{"compound": "a-InGaZnO4 (cooling rate 270 K/ps)", "system": "Ga atom (bonded to 5 O; to 4 O without the defect; 2.44 Å from the defect) at an O vacancy holding two H (charge +2; as one H on metal and a hydroxyl; the missing O was bonded to 2 In and 2 Zn; nearest metals Zn at 1.7 Å, Zn at 1.9 Å, In at 2.9 Å, In at 3.4 Å and Ga at 3.5 Å)", "method": "HSE06 on r²SCAN geometries", "remark": "such values missed their lab check; a learned potential made the glass; includes a lasting rearrangement of the glass", "⁷¹Ga C_Q [MHz]": 14.4}